With HSE, we obtain for Ag<sub>5</sub>Ni in Cmmm (ε<sub>biax</sub> = +1.5% in the (001) plane) a calculated band-gap energy of 0.00 eV. Calculations on BaLaGa4 in P6/mmm with PET-OMat-S (machine-learned potential) yield a bulk modulus of 46 GPa. With LDA, we obtain for Zr5TiSn2 in I4/mmm (+3% shear strain between [001] and [110]) a density of electronic states g(E) within roughly 0.2 eV on either side of the Fermi level of 1.191 states/eV per atom, a strain energy of 4.119 meV/atom and a τ of 2.142 GPa. Calculations on YCuGa2Al4 in P4/mmm with MACE-MPA-0 (machine-learned potential) yield a ΔE<sub>f</sub> of -0.35 eV/atom. With HSE, we obtain for As<sub>2</sub>CuO<sub>2</sub>Y<sub>2</sub>Zn in P-4m2 a density of electronic states g(E) within roughly 0.2 eV on either side of the Fermi level of 0.149 states/eV per atom. Calculations on Cu3Te2 in R32 with PET-OMat-S (machine-learned potential) yield a ΔE<sub>f</sub> of -0.04 eV/atom. With PET-OMAD-S (machine-learned potential), we obtain for Mg<sub>3</sub>Pt<sub>4</sub>Zn in I4/mmm a G<sub>VRH</sub> of 64.93 GPa, an aggregate Young's modulus Y (VRH) of 169.0 GPa, a second-order elastic constant C<sub>11</sub> of 215.8 GPa, a second-order elastic constant C<sub>12</sub> of 103.1 GPa, a second-order elastic constant C<sub>13</sub> of 115.7 GPa and a second-order elastic constant C<sub>33</sub> of 180.5 GPa. With GGA-PBEsol, we obtain for MgAu3B in Amm2 (remark: without LO-TO splitting) a highest-frequency Γ mode without LO–TO splitting of 522 1/cm.